Formula & Symmetry & Case & Theory & Remark & Distance from the Ge atom to its nearest neighbour, Se (charge +4) [Å] & Displacement of the Ge atom from the lattice site (charge +4) [Å] & Distance from the Ge atom to its nearest neighbour, Se (charge +3) [Å] & Displacement of the Ge atom from the lattice site (charge +3) [Å] & Distance from the Ge atom to its nearest neighbour, Se (charge 0) [Å] & Displacement of the Ge atom from the lattice site (charge 0) [Å] \\
\hline
rhombohedral Bi$_{2}$Se$_{3}$ & #166 & germanium-for-selenium substitution, at the 6c position, 3 × Bi at ⟨d⟩ = 2.85 Å & DD-RSH-CAM & this charge state isn't settled & 2.45 & 2.05 & 2.53 & 1.51 & 2.55 & 0.52 \\